With DFT-r2SCAN, we obtain for migration of the Cu interstitial in Ti [#194] (remark: not checked against measurements) a dissolution energy of Cu at the rate-limiting saddle point (reference: bulk copper) of 2.21 eV.
Calculations on migration of the Co interstitial in Nb [#229] with PBEsol on r2SCAN geometries (remark: not checked against measurements) yield a dissolution energy of Co at the rate-limiting saddle point (reference: bulk cobalt) of 2.14 eV.